First-principles data

Compound & Symmetry & Theory & Cell volume per atom [Å³/atom] \\
\hline
CaSc2Ge2 & #99 & GGA-PBEsol & 29.4 \\
Ga2AlAs3 & #186 & GGA-PBEsol & 22.8 \\